Computed values

HfS2-supported PtSSe layer (Se-Pt-S bottom to top) under the AbC AcB → AbC BaC sliding transition, atomic planes listed from the bottom, A/B/C for anions, layers strained to share one in-plane unit cell; rev-vdW-DF2 (remark: not checked against measurements); lattice constant: 3.622 Å; change in the electrostatic potential step (vacuum above minus below): -108.0 mV; switchable 2D polarization (half the magnitude of the change in the vertical dipole per area): 0.478 pC/m
α-cristobalite SiO2(101) with 4.9 single silanols per nm², reaction O-Al(iBu)2* + H2O → O-Al(iBu)(OH)* + isobutane (co-reactant's ligand exchange; following O-H* + Al(iBu)3 → O-Al(iBu)2* + isobutane; the grafted Al is bonded to one O and one OH of the surface), 1.63 nm² cell; transition-state theory on r2SCAN+rVV10 (remark: this method missed its lab check on barriers); log10 of the rate of crossing the barrier in s⁻¹ (from the gas at 1 Torr, per free site, 400 °C): 4.7; log10 of the rate constant of crossing the barrier in s⁻¹ (from the adsorbed state, 100 °C): 5.9; log10 of the rate constant of crossing the barrier in s⁻¹ (from the adsorbed state, 200 °C): 7.3; log10 of the rate constant of crossing the barrier in s⁻¹ (from the adsorbed state, 300 °C): 8.1; log10 of the rate constant of crossing the barrier in s⁻¹ (from the adsorbed state, 400 °C): 8.7